Calculated properties

An O atom (bonded to 2 In and 1 Ga; 3.45 Å from the defect) at interstitial H (charge -1; as H on metal; nearest metals Zn at 1.8 Å, In at 1.9 Å, Zn at 2.7 Å, Ga at 2.7 Å and In at 2.8 Å) in low-density amorphous structure of InGaZnO4 at 5.24 grams per cubic centimetre was studied in DFT (r2SCAN) (remark: not checked against measurements; a learned potential made the glass; usually not the lowest form at this charge; includes a lasting rearrangement of the glass; without the cell's charged background, about 0.2 eV higher per unit of positive charge; with the core hole its sign may differ), where its initial-state O 1s core-level binding energy shift relative to the O average in the defect-free film equals 0.04 eV and its defect-induced initial-state shift in the O 1s binding energy of the same atom equals 0.01 eV.